With GGA-PBEsol, we obtain for Ba2HfZrO6 (P4/mmm) a bulk modulus of 168 GPa.

Calculations on a sheet of CrOCl (+0.8% biaxial strain in its plane) with RPBE+U yield a net moment of 1.00 μB/atom.